Relaxed structures from a DFT study of a Ga vacancy near the interface of pseudomorphic Al0.5Ga0.5N on GaN(0001)

They can include metastable forms and reference structures, such as a clean host or a free molecule. Learned potentials proposed many of the starting structures, and made any amorphous part.

A periodic cell (Al40Ga119N160, charge +4, net moment 1 μB), relaxed in r2SCAN:
319
Lattice="12.7344 0 0 0 11.0283 0 0 0 25.6158" pbc="T T T"
N 3.943 2.496 0.414
N 4.57 3.575 0.457
N 1.387 4.715 0.568
N 6.529 1.739 0.714
N 9.584 1.839 0.664
N 0.009 1.858 0.702
N 7.896 4.581 0.677
N 11.122 4.591 0.711
N 9.545 7.326 0.716
N 12.727 7.347 0.665
N 3.169 7.38 0.709
N 6.364 7.353 0.67
N 1.594 10.119 0.706
N 4.766 10.149 0.678
N 7.999 10.073 0.709
N 11.147 10.105 0.674
Ga 11.113 0.905 1.334
Ga 9.534 3.665 1.33
Ga 7.958 6.412 1.345
Ga 11.138 6.423 1.34
Ga 6.399 9.231 1.331
Ga 9.574 9.155 1.346
Ga 12.697 9.152 1.335
Ga 4.943 0.913 1.376
Ga 8.072 0.858 1.362
Ga 6.456 3.523 1.389
Ga 12.702 3.678 1.364
Ga 1.58 6.464 1.356
Ga 3.183 9.253 1.361
Ga 1.295 0.766 1.474
Ga 4.772 6.785 1.46
N 1.597 0.912 3.316
N 4.792 0.913 3.292
N 7.985 0.904 3.31
N 11.159 0.917 3.289
N 6.376 3.659 3.3
N 9.547 3.667 3.285
N 12.731 3.675 3.299
N 1.59 6.439 3.294
N 4.782 6.434 3.301
N 7.96 6.425 3.294
N 11.148 6.429 3.293
N 0.007 9.19 3.287
N 3.194 9.185 3.302
N 6.373 9.185 3.284
N 9.565 9.182 3.298
N 3.183 3.676 3.538
Ga 7.977 4.594 3.948
Ga 11.129 4.598 3.94
Ga 9.56 7.347 3.94
Ga 12.722 7.353 3.947
Ga 7.979 10.097 3.949
Ga 11.146 10.107 3.946
Ga 3.205 1.796 3.954
Ga 6.399 1.818 3.967
Ga 9.565 1.836 3.952
Ga 12.716 1.856 3.975
Ga 1.546 4.621 3.953
Ga 4.822 4.599 3.95
Ga 3.161 7.351 3.972
Ga 6.408 7.361 3.966
Ga 1.595 10.072 3.973
Ga 4.791 10.093 3.955
N 0.006 1.836 5.902
N 3.19 1.826 5.894
N 6.375 1.832 5.899
N 9.56 1.835 5.895
N 1.589 4.597 5.899
N 4.788 4.597 5.891
N 7.963 4.59 5.89
N 11.144 4.591 5.887
N 3.188 7.35 5.899
N 9.554 7.346 5.888
N 0.003 7.351 5.891
N 6.371 7.35 5.896
N 1.597 10.104 5.901
N 4.782 10.106 5.892
N 7.964 10.102 5.893
N 11.148 10.107 5.891
Ga 1.592 0.914 6.549
Ga 4.787 0.912 6.547
Ga 7.972 0.91 6.542
Ga 11.144 0.912 6.545
Ga 3.187 3.675 6.534
Ga 6.38 3.671 6.545
Ga 9.556 3.672 6.54
Ga 12.729 3.676 6.547
Ga 1.59 6.437 6.547
Ga 4.782 6.435 6.548
Ga 7.968 6.428 6.54
Ga 11.144 6.429 6.537
Ga 3.192 9.19 6.55
Ga 6.377 9.189 6.545
Ga 9.557 9.183 6.538
Ga 12.732 9.186 6.544
N 1.593 0.918 8.49
N 4.776 0.918 8.486
N 7.96 0.917 8.487
N 11.144 0.918 8.487
N -0.001 3.676 8.489
N 3.184 3.675 8.477
N 6.367 3.674 8.488
N 9.55 3.676 8.484
N 1.592 6.433 8.487
N 4.775 6.432 8.489
N 7.959 6.431 8.483
N 11.143 6.432 8.485
N 0.001 9.19 8.486
N 3.185 9.189 8.49
N 6.367 9.189 8.486
N 9.552 9.188 8.485
Ga 3.184 1.839 9.132
Ga 6.367 1.835 9.134
Ga 9.551 1.838 9.131
Ga 12.731 1.837 9.135
Ga 1.592 4.595 9.13
Ga 4.772 4.592 9.134
Ga 7.959 4.595 9.131
Ga 11.138 4.595 9.134
Ga 3.181 7.351 9.136
Ga 6.369 7.352 9.132
Ga 9.548 7.351 9.131
Ga 12.731 7.352 9.132
Ga 1.589 10.107 9.136
Ga 4.777 10.109 9.135
Ga 7.958 10.107 9.133
Ga 11.141 10.108 9.132
N 3.185 1.841 11.074
N 6.363 1.838 11.08
N 9.551 1.841 11.074
N 12.731 1.838 11.08
N 1.594 4.598 11.073
N 4.771 4.595 11.079
N 7.959 4.597 11.074
N 11.138 4.595 11.079
N 0.001 7.355 11.074
N 3.18 7.352 11.081
N 6.368 7.354 11.074
N 9.546 7.352 11.078
N 1.588 10.109 11.081
N 4.777 10.112 11.076
N 7.955 10.108 11.079
N 11.143 10.112 11.074
Ga 1.596 0.921 11.721
Ga 4.775 0.919 11.733
Ga 7.963 0.92 11.72
Ga 11.142 0.919 11.731
Ga 0.004 3.679 11.72
Ga 3.183 3.676 11.733
Ga 6.37 3.678 11.721
Ga 9.55 3.676 11.731
Ga 1.591 6.433 11.732
Ga 4.779 6.434 11.721
Ga 7.959 6.433 11.731
Ga 11.145 6.435 11.72
Ga 0 9.19 11.731
Ga 3.187 9.192 11.722
Ga 6.367 9.19 11.732
Ga 9.554 9.191 11.72
N 1.62 0.941 13.662
N 4.741 0.905 13.687
N 7.986 0.941 13.661
N 11.107 0.905 13.684
N 0.028 3.699 13.661
N 3.149 3.662 13.687
N 6.394 3.698 13.662
N 9.515 3.662 13.684
N 1.557 6.42 13.686
N 7.924 6.419 13.684
N 4.803 6.455 13.663
N 11.169 6.456 13.66
N 3.212 9.213 13.662
N 6.332 9.176 13.686
N 9.578 9.212 13.661
N 12.7 9.177 13.684
Al 3.18 1.843 14.274
Ga 6.364 1.842 14.286
Al 9.546 1.842 14.272
Ga 12.73 1.842 14.283
Al 1.587 4.6 14.274
Ga 4.771 4.6 14.287
Al 7.954 4.6 14.272
Ga 11.137 4.6 14.283
Ga 3.18 7.358 14.285
Al 6.363 7.357 14.273
Ga 9.545 7.357 14.285
Al 12.729 7.358 14.271
Ga 1.588 10.114 14.285
Al 4.772 10.113 14.274
Ga 7.955 10.113 14.286
Al 11.138 10.114 14.272
N 3.146 1.825 16.167
N 9.512 1.824 16.163
N 0.023 1.859 16.235
N 6.392 1.86 16.239
N 1.552 4.583 16.166
N 4.799 4.618 16.242
N 7.919 4.582 16.163
N 11.163 4.618 16.234
N 6.329 7.339 16.164
N 12.694 7.341 16.161
N 3.208 7.377 16.238
N 9.572 7.375 16.237
N 1.616 10.132 16.238
N 4.738 10.095 16.166
N 7.983 10.131 16.239
N 11.104 10.095 16.163
Al 1.589 0.926 16.798
Ga 4.764 0.919 16.803
Al 7.96 0.926 16.8
Ga 11.129 0.919 16.803
Ga 3.169 3.678 16.803
Al 6.368 3.684 16.799
Ga 9.535 3.677 16.802
Al 12.727 3.683 16.793
Ga 1.577 6.44 16.797
Al 4.775 6.444 16.799
Ga 7.945 6.434 16.806
Al 11.139 6.442 16.797
Al 3.183 9.2 16.802
Ga 6.355 9.19 16.806
Al 9.55 9.198 16.8
Ga 12.72 9.193 16.803
N 1.619 0.945 18.696
N 7.99 0.943 18.697
N 0.017 3.7 18.687
N 6.396 3.701 18.696
N 4.803 6.464 18.698
N 11.167 6.461 18.692
N 3.211 9.22 18.701
N 9.579 9.215 18.696
N 4.74 0.906 18.769
N 11.104 0.907 18.764
N 3.141 3.667 18.773
N 9.507 3.664 18.763
N 1.55 6.433 18.758
N 7.917 6.421 18.77
N 6.329 9.177 18.77
N 12.696 9.183 18.765
Al 3.172 1.836 19.312
Ga 6.374 1.846 19.315
Al 9.542 1.843 19.321
Ga 12.732 1.848 19.316
Al 1.562 4.61 19.294
Ga 4.782 4.611 19.306
Al 7.948 4.6 19.324
Ga 11.133 4.608 19.315
Ga 3.183 7.366 19.317
Al 6.357 7.358 19.328
Ga 9.549 7.363 19.323
Al 12.716 7.362 19.316
Ga 1.59 10.121 19.324
Al 4.767 10.112 19.324
Ga 7.962 10.116 19.322
Al 11.13 10.114 19.323
N 3.144 1.821 21.222
N 9.514 1.826 21.221
N 1.512 4.603 21.186
N 7.91 4.58 21.228
N 6.321 7.339 21.236
N 12.68 7.348 21.216
N 4.737 10.098 21.231
N 11.099 10.096 21.223
N 0.027 1.861 21.293
N 6.401 1.859 21.294
N 4.801 4.624 21.289
N 11.15 4.623 21.285
N 3.209 7.382 21.297
N 9.569 7.374 21.294
N 1.616 10.139 21.305
N 7.985 10.127 21.294
Ga 3.133 3.705 21.726
Al 1.587 0.931 21.838
Ga 4.776 0.921 21.819
Al 7.971 0.919 21.837
Ga 11.128 0.918 21.839
Al 6.366 3.677 21.832
Ga 9.529 3.676 21.845
Al 12.708 3.688 21.82
Al 4.769 6.447 21.835
Ga 7.945 6.433 21.847
Al 11.132 6.442 21.843
Ga 1.563 6.454 21.814
Al 3.182 9.205 21.846
Ga 6.358 9.194 21.848
Al 9.551 9.193 21.847
Ga 12.713 9.196 21.841
N 8.018 0.925 23.74
N 3.067 3.713 23.675
N 12.732 3.703 23.726
N 4.747 0.928 23.827
N 11.118 0.903 23.816
N 1.651 0.974 23.785
N 6.373 3.685 23.764
N 9.489 3.66 23.822
N 1.542 6.447 23.79
N 4.791 6.438 23.783
N 7.909 6.413 23.825
N 11.169 6.458 23.751
N 3.219 9.226 23.761
N 6.322 9.175 23.829
N 9.591 9.206 23.753
N 12.703 9.188 23.819
Al 3.202 1.94 24.192
Ga 4.698 4.561 24.198
Ga 12.731 1.86 24.34
Al 1.542 4.625 24.279
Ga 3.164 7.368 24.344
Ga 1.594 10.127 24.343
Ga 6.423 1.814 24.36
Al 9.558 1.839 24.369
Al 7.932 4.597 24.378
Ga 11.12 4.605 24.359
Al 6.359 7.351 24.366
Ga 9.548 7.352 24.368
Al 12.716 7.364 24.366
Al 4.769 10.126 24.374
Ga 7.976 10.101 24.36
Al 11.138 10.112 24.375

A periodic cell (Al40Ga119N160, net moment 1 μB), relaxed in r2SCAN:
319
Lattice="12.7344 0 0 0 11.0283 0 0 0 25.6158" pbc="T T T"
N 3.179 1.65 0.619
N 1.485 4.655 0.645
N 6.377 1.833 0.727
N 9.546 1.835 0.682
N 12.724 1.838 0.728
N 7.959 4.591 0.684
N 11.135 4.59 0.732
N 4.945 4.696 0.662
N 9.55 7.349 0.73
N 3.179 7.369 0.728
N 6.365 7.36 0.684
N 12.729 7.36 0.686
N 1.582 10.112 0.73
N 4.777 10.11 0.685
N 7.962 10.109 0.728
N 11.134 10.109 0.683
Ga 11.133 0.916 1.338
Ga 0.031 3.679 1.348
Ga 9.55 3.668 1.339
Ga 1.597 6.411 1.337
Ga 7.951 6.428 1.336
Ga 11.153 6.43 1.345
Ga 3.181 9.206 1.348
Ga 6.365 9.193 1.339
Ga 9.556 9.189 1.349
Ga 12.721 9.186 1.338
Ga 1.572 0.932 1.359
Ga 4.789 0.924 1.352
Ga 7.97 0.917 1.351
Ga 6.386 3.653 1.365
Ga 4.76 6.467 1.361
N 1.584 0.918 3.31
N 4.781 0.915 3.305
N 7.959 0.921 3.308
N 11.138 0.919 3.3
N 6.377 3.673 3.312
N 9.547 3.672 3.3
N 12.726 3.675 3.309
N 1.587 6.445 3.302
N 4.776 6.448 3.31
N 7.955 6.432 3.298
N 11.142 6.434 3.305
N 3.183 9.196 3.308
N 6.367 9.193 3.299
N 9.55 9.192 3.306
N 12.726 9.193 3.3
N 3.186 3.679 3.573
Ga 3.182 1.789 3.943
Ga 6.369 1.836 3.946
Ga 9.551 1.838 3.94
Ga 12.727 1.841 3.94
Ga 1.547 4.624 3.935
Ga 4.82 4.625 3.941
Ga 7.968 4.598 3.94
Ga 11.136 4.595 3.932
Ga 3.176 7.357 3.94
Ga 6.374 7.361 3.939
Ga 9.55 7.352 3.932
Ga 12.728 7.359 3.935
Ga 1.584 10.104 3.935
Ga 4.778 10.103 3.94
Ga 7.96 10.111 3.936
Ga 11.139 10.112 3.938
N 3.182 1.83 5.905
N 6.367 1.839 5.9
N 9.549 1.839 5.897
N 12.731 1.839 5.897
N 1.583 4.602 5.903
N 4.783 4.602 5.904
N 7.959 4.597 5.896
N 11.139 4.596 5.893
N 3.182 7.355 5.897
N 6.368 7.355 5.895
N 9.549 7.353 5.892
N 12.731 7.355 5.894
N 1.588 10.109 5.894
N 4.775 10.109 5.897
N 7.958 10.111 5.894
N 11.14 10.111 5.896
Ga 1.584 0.916 6.534
Ga 4.779 0.916 6.535
Ga 7.96 0.918 6.532
Ga 11.139 0.919 6.53
Ga 3.181 3.679 6.521
Ga 6.372 3.676 6.535
Ga 9.55 3.677 6.53
Ga 12.727 3.676 6.531
Ga 1.588 6.441 6.532
Ga 4.774 6.442 6.534
Ga 7.959 6.435 6.529
Ga 11.14 6.434 6.527
Ga 3.181 9.193 6.531
Ga 6.368 9.192 6.531
Ga 9.549 9.19 6.528
Ga 12.73 9.191 6.529
N 1.589 0.919 8.489
N 4.774 0.919 8.488
N 7.957 0.919 8.489
N 11.14 0.92 8.486
N 3.182 3.677 8.479
N 6.366 3.676 8.49
N 9.549 3.677 8.485
N 12.731 3.677 8.488
N 1.59 6.436 8.486
N 4.773 6.436 8.489
N 7.957 6.434 8.484
N 11.14 6.434 8.486
N 3.181 9.192 8.488
N 6.366 9.191 8.485
N 9.548 9.191 8.486
N 12.732 9.191 8.485
Ga 3.182 1.841 9.118
Ga 6.365 1.838 9.124
Ga 9.55 1.84 9.12
Ga 12.73 1.838 9.123
Ga 1.591 4.597 9.117
Ga 4.772 4.595 9.12
Ga 7.959 4.597 9.12
Ga 11.139 4.596 9.122
Ga 3.18 7.354 9.123
Ga 6.368 7.354 9.12
Ga 9.548 7.352 9.121
Ga 12.732 7.354 9.119
Ga 1.588 10.109 9.123
Ga 4.775 10.11 9.121
Ga 7.957 10.109 9.122
Ga 11.141 10.11 9.119
N 3.184 1.84 11.072
N 6.363 1.837 11.08
N 9.551 1.84 11.074
N 12.73 1.837 11.079
N 1.592 4.597 11.072
N 4.771 4.594 11.078
N 7.959 4.597 11.074
N 11.138 4.595 11.079
N 0 7.354 11.073
N 3.179 7.352 11.079
N 6.368 7.354 11.074
N 9.546 7.351 11.078
N 1.587 10.108 11.079
N 4.776 10.111 11.074
N 7.955 10.108 11.079
N 11.143 10.111 11.073
Ga 1.591 0.921 11.706
Ga 4.771 0.919 11.717
Ga 7.959 0.92 11.707
Ga 11.138 0.918 11.717
Ga -0.001 3.678 11.706
Ga 3.179 3.676 11.717
Ga 6.366 3.678 11.707
Ga 9.547 3.676 11.718
Ga 1.587 6.432 11.716
Ga 4.775 6.435 11.706
Ga 7.955 6.433 11.718
Ga 11.142 6.435 11.707
Ga 3.183 9.192 11.707
Ga 6.364 9.19 11.718
Ga 9.55 9.191 11.707
Ga 12.73 9.19 11.717
N 1.622 0.938 13.658
N 4.742 0.902 13.682
N 7.989 0.938 13.659
N 11.11 0.901 13.682
N 0.03 3.695 13.658
N 3.151 3.659 13.682
N 6.397 3.695 13.659
N 9.518 3.659 13.682
N 1.559 6.416 13.681
N 7.926 6.416 13.682
N 4.805 6.452 13.658
N 11.172 6.452 13.658
N 3.213 9.209 13.659
N 6.334 9.173 13.683
N 9.581 9.209 13.659
N 12.701 9.173 13.682
Ga -0.001 1.84 14.276
Al 3.182 1.839 14.264
Ga 6.367 1.84 14.276
Al 9.549 1.839 14.265
Al 1.59 4.596 14.264
Ga 4.775 4.597 14.276
Al 7.958 4.596 14.265
Ga 11.142 4.597 14.276
Ga 3.183 7.353 14.276
Al 6.366 7.353 14.265
Ga 9.55 7.354 14.277
Al 12.733 7.353 14.264
Ga 1.591 10.111 14.276
Al 4.774 10.11 14.264
Ga 7.959 10.11 14.277
Al 11.141 10.11 14.265
N 3.149 1.819 16.158
N 9.516 1.819 16.158
N 0.028 1.856 16.233
N 6.396 1.856 16.234
N 1.557 4.577 16.157
N 4.804 4.613 16.233
N 7.925 4.577 16.158
N 11.17 4.613 16.233
N 6.333 7.333 16.159
N 12.699 7.333 16.158
N 3.212 7.37 16.233
N 9.579 7.37 16.234
N 1.619 10.127 16.233
N 4.741 10.091 16.158
N 7.987 10.127 16.234
N 11.107 10.09 16.159
Al 1.594 0.922 16.799
Ga 4.766 0.915 16.803
Al 7.962 0.922 16.799
Ga 11.133 0.914 16.804
Al 0.002 3.679 16.799
Ga 3.174 3.672 16.803
Al 6.37 3.679 16.799
Ga 9.541 3.672 16.805
Ga 1.582 6.429 16.803
Al 4.778 6.437 16.799
Ga 7.95 6.429 16.805
Al 11.145 6.436 16.8
Al 3.186 9.194 16.798
Ga 6.358 9.186 16.804
Al 9.554 9.193 16.801
Ga 12.724 9.186 16.804
N 1.625 0.939 18.691
N 7.993 0.939 18.692
N 0.033 3.697 18.69
N 6.402 3.697 18.691
N 4.809 6.455 18.691
N 11.176 6.454 18.692
N 3.217 9.211 18.69
N 9.584 9.21 18.694
N 4.742 0.9 18.761
N 11.108 0.9 18.762
N 3.15 3.658 18.76
N 9.517 3.657 18.762
N 1.558 6.416 18.76
N 7.926 6.415 18.763
N 6.334 9.172 18.762
N 12.7 9.172 18.762
Ga 0.005 1.843 19.33
Al 3.177 1.835 19.329
Ga 6.374 1.842 19.33
Al 9.545 1.836 19.333
Al 1.585 4.593 19.329
Ga 4.782 4.601 19.331
Al 7.954 4.593 19.332
Ga 11.149 4.6 19.334
Al 12.728 7.35 19.333
Ga 3.189 7.358 19.331
Al 6.362 7.35 19.332
Ga 9.557 7.356 19.336
Ga 1.597 10.113 19.332
Al 4.769 10.106 19.331
Ga 7.965 10.114 19.335
Al 11.136 10.106 19.334
N 3.146 1.817 21.219
N 9.514 1.818 21.224
N 1.554 4.575 21.218
N 7.924 4.575 21.224
N 6.332 7.333 21.223
N 12.696 7.331 21.223
N 4.739 10.087 21.221
N 11.105 10.088 21.225
N 0.028 1.856 21.287
N 6.399 1.856 21.289
N 4.806 4.615 21.29
N 11.172 4.614 21.293
N 3.213 7.373 21.289
N 9.581 7.369 21.297
N 1.621 10.126 21.291
N 7.989 10.127 21.296
Al 1.591 0.921 21.856
Ga 4.767 0.914 21.855
Al 7.963 0.922 21.865
Ga 11.133 0.914 21.865
Al 0.004 3.678 21.863
Ga 3.171 3.673 21.854
Al 6.372 3.678 21.859
Ga 9.542 3.671 21.866
Ga 1.582 6.428 21.863
Al 4.777 6.439 21.86
Ga 7.948 6.428 21.866
Al 11.147 6.435 21.868
Al 3.186 9.194 21.865
Ga 6.356 9.185 21.865
Al 9.554 9.192 21.867
Ga 12.724 9.183 21.866
N 1.619 0.941 23.746
N 4.745 0.901 23.81
N 7.994 0.939 23.76
N 11.105 0.898 23.823
N 0.036 3.692 23.751
N 3.15 3.657 23.812
N 6.402 3.693 23.751
N 9.515 3.656 23.825
N 1.561 6.417 23.814
N 7.921 6.412 23.826
N 4.806 6.459 23.751
N 11.18 6.452 23.763
N 3.217 9.217 23.761
N 6.33 9.171 23.825
N 9.585 9.209 23.762
N 12.699 9.169 23.824
Ga 0.003 1.844 24.389
Al 3.177 1.845 24.37
Ga 6.37 1.841 24.385
Al 9.547 1.836 24.398
Al 1.595 4.589 24.416
Ga 4.763 4.592 24.367
Al 7.951 4.591 24.398
Ga 11.155 4.594 24.396
Al 0.002 7.346 24.403
Al 6.358 7.349 24.398
Ga 3.184 7.357 24.388
Ga 9.556 7.351 24.392
Ga 1.593 10.119 24.39
Al 4.769 10.114 24.398
Ga 7.963 10.111 24.389
Al 11.139 10.106 24.399

A periodic cell (Al40Ga119N160, charge +2, net moment 1 μB), relaxed in r2SCAN:
319
Lattice="12.7344 0 0 0 11.0283 0 0 0 25.6158" pbc="T T T"
N 9.538 1.838 0.676
N 12.69 1.805 0.731
N 6.341 1.89 0.711
N 7.996 4.622 0.66
N 11.198 4.588 0.729
N 0.068 7.288 0.694
N 3.221 7.331 0.716
N 6.398 7.392 0.662
N 9.584 7.353 0.719
N 1.61 10.132 0.732
N 7.961 10.129 0.719
N 11.152 10.078 0.68
N 4.743 10.19 0.691
N 3.064 2.124 0.835
N 1.792 4.348 0.838
Ga 7.961 0.933 1.35
Ga 11.106 0.881 1.345
Ga 6.469 3.69 1.337
Ga 9.584 3.667 1.338
Ga 4.836 6.524 1.34
Ga 7.986 6.457 1.334
Ga 0.012 9.162 1.34
Ga 6.355 9.247 1.338
Ga 1.529 0.935 1.39
Ga 4.744 1.013 1.368
Ga 0.001 3.605 1.39
N 3.024 3.581 1.393
Ga 1.664 6.372 1.371
Ga 11.174 6.428 1.357
Ga 3.191 9.213 1.359
Ga 9.558 9.19 1.35
N 3.061 3.603 2.967
N 6.335 3.674 3.249
N 1.538 0.883 3.315
N 4.744 0.919 3.292
N 7.929 0.917 3.292
N 11.104 0.895 3.295
N 12.681 3.641 3.316
N 9.518 3.665 3.286
N 1.584 6.405 3.295
N 4.761 6.411 3.252
N 7.945 6.429 3.279
N 11.13 6.419 3.301
N 3.17 9.174 3.297
N 6.341 9.184 3.284
N 9.531 9.181 3.297
N 12.716 9.163 3.29
Ga 4.716 4.562 3.813
Ga 3.128 1.799 3.883
Ga 6.343 1.826 3.932
Ga 9.525 1.827 3.943
Ga 1.532 4.565 3.884
Ga 7.941 4.601 3.932
Ga 11.103 4.586 3.948
Ga 3.165 7.339 3.935
Ga 6.366 7.345 3.931
Ga 9.541 7.347 3.938
Ga 12.716 7.334 3.942
Ga 1.564 10.074 3.948
Ga 4.757 10.099 3.94
Ga 7.942 10.101 3.936
Ga 11.124 10.089 3.944
Ga 12.684 1.806 3.962
N 3.156 1.841 5.83
N 1.581 4.569 5.831
N 4.724 4.566 5.781
N 6.345 1.831 5.869
N 9.528 1.827 5.887
N 12.706 1.82 5.897
N 7.93 4.585 5.871
N 11.118 4.583 5.89
N 3.169 7.338 5.87
N 6.344 7.337 5.87
N 9.532 7.341 5.884
N 12.72 7.335 5.885
N 1.576 10.092 5.889
N 4.755 10.102 5.88
N 7.938 10.099 5.882
N 11.126 10.093 5.89
Ga 1.571 0.907 6.52
Ga 4.749 0.916 6.51
Ga 7.936 0.908 6.53
Ga 11.116 0.901 6.539
Ga 3.159 3.662 6.511
Ga 6.33 3.67 6.498
Ga 9.525 3.664 6.532
Ga 12.713 3.662 6.52
Ga 1.577 6.411 6.511
Ga 4.753 6.405 6.497
Ga 7.941 6.424 6.526
Ga 11.124 6.422 6.534
Ga 3.168 9.177 6.53
Ga 6.347 9.18 6.526
Ga 9.531 9.179 6.533
Ga 12.717 9.174 6.536
N 1.581 0.91 8.469
N 4.755 0.913 8.458
N 7.939 0.911 8.477
N 11.125 0.909 8.483
N 3.169 3.667 8.455
N 6.343 3.672 8.451
N 9.532 3.667 8.476
N 12.722 3.669 8.47
N 1.58 6.417 8.46
N 4.761 6.413 8.451
N 7.943 6.425 8.471
N 11.128 6.425 8.481
N 3.171 9.177 8.476
N 6.351 9.18 8.472
N 9.534 9.182 8.481
N 12.721 9.18 8.481
Ga 3.17 1.831 9.115
Ga 6.346 1.833 9.11
Ga 9.534 1.83 9.122
Ga 12.72 1.829 9.117
Ga 1.579 4.585 9.115
Ga 4.757 4.584 9.116
Ga 7.939 4.587 9.112
Ga 11.127 4.585 9.119
Ga 3.171 7.336 9.11
Ga 6.35 7.341 9.11
Ga 9.535 7.343 9.123
Ga 12.725 7.341 9.117
Ga 1.579 10.099 9.12
Ga 4.762 10.103 9.113
Ga 7.942 10.1 9.122
Ga 11.13 10.099 9.124
N 3.177 1.835 11.064
N 6.354 1.833 11.066
N 9.543 1.833 11.071
N 12.725 1.831 11.072
N 1.587 4.59 11.065
N 4.763 4.588 11.068
N 7.949 4.59 11.063
N 11.132 4.587 11.073
N 3.175 7.343 11.066
N 6.358 7.346 11.062
N 9.539 7.344 11.076
N 12.731 7.346 11.068
N 1.582 10.103 11.073
N 4.769 10.107 11.064
N 7.947 10.102 11.075
N 11.137 10.104 11.073
Ga 1.586 0.915 11.707
Ga 4.765 0.914 11.715
Ga 7.95 0.916 11.705
Ga 11.133 0.913 11.717
Ga 3.174 3.67 11.717
Ga 6.359 3.672 11.706
Ga 9.539 3.671 11.716
Ga 12.728 3.671 11.706
Ga 1.584 6.426 11.716
Ga 4.768 6.428 11.706
Ga 7.947 6.426 11.715
Ga 11.137 6.428 11.706
Ga 3.178 9.185 11.703
Ga 6.356 9.183 11.714
Ga 9.543 9.186 11.709
Ga 12.726 9.183 11.717
N 1.623 0.936 13.66
N 4.742 0.9 13.682
N 7.987 0.937 13.659
N 11.111 0.9 13.684
N 0.031 3.693 13.66
N 3.152 3.656 13.684
N 6.396 3.693 13.659
N 9.518 3.657 13.683
N 1.561 6.413 13.683
N 4.805 6.449 13.659
N 7.926 6.413 13.683
N 11.174 6.45 13.66
N 3.214 9.206 13.657
N 6.333 9.17 13.682
N 9.581 9.207 13.662
N 12.703 9.17 13.684
Ga 0.001 1.838 14.278
Al 3.183 1.837 14.266
Ga 6.367 1.838 14.278
Al 9.55 1.837 14.265
Al 1.592 4.594 14.267
Ga 4.776 4.595 14.279
Al 7.959 4.594 14.265
Ga 11.144 4.595 14.277
Al 0.001 7.351 14.266
Ga 3.184 7.352 14.278
Al 6.366 7.351 14.265
Ga 9.552 7.351 14.277
Ga 1.593 10.108 14.278
Al 4.774 10.108 14.264
Ga 7.959 10.109 14.276
Al 11.143 10.108 14.266
N 3.155 1.822 16.167
N 9.524 1.82 16.165
N 0.035 1.857 16.241
N 6.4 1.858 16.242
N 1.565 4.578 16.167
N 4.81 4.615 16.245
N 7.931 4.577 16.166
N 11.179 4.614 16.241
N 6.338 7.336 16.166
N 12.708 7.335 16.166
N 3.218 7.372 16.244
N 9.587 7.37 16.241
N 1.627 10.129 16.243
N 4.745 10.093 16.165
N 7.993 10.129 16.24
N 11.117 10.092 16.166
Al 1.6 0.924 16.804
Ga 4.772 0.917 16.804
Al 7.969 0.924 16.8
Ga 11.142 0.916 16.806
Al 0.011 3.679 16.803
Ga 3.181 3.674 16.806
Al 6.378 3.681 16.802
Ga 9.551 3.674 16.803
Ga 1.589 6.431 16.806
Al 4.785 6.44 16.803
Ga 7.958 6.432 16.802
Al 11.155 6.437 16.803
Ga -0.001 9.187 16.807
Al 3.192 9.196 16.805
Ga 6.363 9.19 16.803
Al 9.561 9.195 16.799
N 1.636 0.945 18.707
N 8.003 0.946 18.702
N 0.049 3.699 18.706
N 6.415 3.701 18.707
N 4.82 6.462 18.708
N 11.193 6.457 18.705
N 3.227 9.217 18.71
N 9.597 9.216 18.7
N 4.751 0.907 18.775
N 11.124 0.905 18.776
N 3.165 3.664 18.78
N 9.535 3.663 18.772
N 1.572 6.418 18.776
N 7.939 6.422 18.771
N 6.342 9.182 18.773
N 12.716 9.175 18.777
Ga 0.019 1.848 19.343
Al 3.188 1.84 19.334
Ga 6.383 1.843 19.33
Al 9.56 1.841 19.331
Al 1.598 4.598 19.334
Ga 4.797 4.607 19.324
Al 7.973 4.6 19.326
Ga 11.167 4.603 19.336
Al 0.011 7.354 19.339
Ga 3.196 7.364 19.334
Al 6.378 7.361 19.327
Ga 9.574 7.362 19.328
Ga 1.607 10.123 19.341
Al 4.78 10.116 19.337
Ga 7.978 10.119 19.328
Al 11.152 10.111 19.333
N 3.159 1.832 21.243
N 9.53 1.824 21.232
N 1.579 4.578 21.242
N 7.95 4.585 21.23
N 12.727 7.333 21.246
N 6.351 7.35 21.231
N 4.748 10.109 21.244
N 11.126 10.092 21.234
N 0.049 1.865 21.322
N 6.405 1.862 21.311
N 4.83 4.628 21.315
N 11.204 4.616 21.313
N 3.224 7.379 21.316
N 9.605 7.376 21.299
N 1.636 10.144 21.319
N 8.005 10.136 21.3
Ga 3.196 3.682 21.836
Al 6.404 3.685 21.834
Ga 7.975 6.443 21.848
Al 4.8 6.461 21.837
Al 1.613 0.936 21.887
Ga 4.768 0.932 21.876
Al 7.979 0.928 21.857
Ga 11.148 0.916 21.86
Al 0.031 3.684 21.886
Ga 9.571 3.676 21.855
Ga 1.6 6.422 21.88
Al 11.168 6.441 21.866
Ga 0.008 9.189 21.868
Al 3.198 9.206 21.868
Ga 6.372 9.207 21.857
Al 9.571 9.199 21.858
N 11.119 0.897 23.828
N 1.662 0.974 23.808
N 8.001 0.954 23.761
N 0.095 3.703 23.806
N 3.218 3.692 23.843
N 6.445 3.71 23.76
N 9.551 3.664 23.826
N 7.947 6.432 23.817
N 4.84 6.485 23.763
N 11.207 6.457 23.768
N 3.232 9.221 23.773
N 6.335 9.203 23.829
N 9.598 9.219 23.76
N 12.725 9.164 23.841
N 4.722 0.944 23.872
N 1.593 6.376 23.876
Ga 4.839 4.632 24.238
Ga 0.002 1.836 24.398
Ga 6.385 1.847 24.372
Al 9.562 1.842 24.39
Al 3.184 1.914 24.446
Al 1.665 4.557 24.447
Al 8.005 4.619 24.375
Ga 11.183 4.604 24.388
Al 0.028 7.337 24.407
Ga 3.201 7.37 24.377
Al 6.404 7.387 24.377
Ga 9.585 7.365 24.38
Ga 1.61 10.126 24.392
Al 4.772 10.139 24.402
Ga 7.98 10.125 24.378
Al 11.155 10.102 24.396
